Calculated properties

Formula; Case; Method; Remark; O K-edge absorption onset at a cross section of 0.25 Mb [eV]; Spectral centroid E_c of the oxygen K-edge absorption in the range 528 to 548 eV [eV]; Energy of the 1st of 4 peaks in the oxygen K-edge X-ray absorption spectrum [eV]; O K-edge XAS peak position (peak 2 of 4) [eV]; Energy of the 3rd of 4 absorption maxima at the oxygen K edge [eV]; 4th peak energy in O K-XANES (of 4 peaks) [eV]
a-InGaZnO4 model prepared by cooling at 270 K/ps; "O atom (neighbours Zn at 1.88 Å (which has 4 O), Zn at 1.92 Å (4 O), Zn at 1.98 Å (4 O), Zn at 2.14 Å (5 O); 3.51 Å from the defect) at an O vacancy (charge 0; the missing O was bonded to 1 In, 1 Ga and 2 Zn; nearest metals Zn at 1.7 Å, Zn at 1.7 Å, Ga at 1.7 Å, In at 2.4 Å and In at 3.4 Å), 1 eV broadening, energy scale calibrated to ZnO's measured peak"; r2SCAN with half a core hole; "such values missed their lab check; a learned potential made the glass; includes a lasting rearrangement of the glass"; 531.85; 538.92; 534.7; 537.6; 540.7; 543.3